First-principles data

AlIn6P3As4 [Cm, no. 8], Al_As× center (site 3 of 4), 42 atoms per supercell, pure elements as reference by MACE-MPA-0 (machine-learned potential) => formation energy 0.7 eV
Ti2C [P-62m] by revTPSS (remark: doubtful: it includes the strain energy of another functional's geometry) => formation energy -0.5 eV per atom